Calculated properties

We ran r²SCAN+rVV10 shifted to the HSE06 gap on Tl3YPu2Se6 in C2/m and found that its RI (long-wavelength limit) is 2.64, its optical dielectric constant is 6.99, its refractive index at 589 nm is 2.95, its birefringence in the long-wavelength limit is 0.037, its birefringence Δn at 589 nm is 0.185 and its photon energy at which the direct absorption coefficient reaches 1 μm⁻¹ is 2.10 eV.

We ran r²SCAN shifted to the HSE06 gap on PbB2O3F2 in P31m and found that its RI (long-wavelength limit) is 1.79, its optical dielectric constant is 3.21, its refractive index at 589 nm is 1.81, its birefringence in the long-wavelength limit is 0.020, its birefringence Δn at 589 nm is 0.022 and its V-number is 52.

We ran r²SCAN+rVV10 shifted to the HSE06 gap on RaSr2Se3 in P-3m1 and found that its RI (long-wavelength limit) is 2.18, its optical dielectric constant is 4.74, its refractive index at 589 nm is 2.29, its birefringence in the long-wavelength limit is 0.011, its birefringence Δn at 589 nm is 0.017 and its V-number is 13.

When Pb2CuUS5 in Cmc2_1 is calculated with r²SCAN shifted to the HSE06 gap, the RI (long-wavelength limit) is 2.99, the optical dielectric constant is 8.92, the refractive index at 589 nm is 3.50, the birefringence in the long-wavelength limit is 0.247, the birefringence Δn at 589 nm is 0.431 and the photon energy at which the direct absorption coefficient reaches 1 μm⁻¹ is 1.56 eV.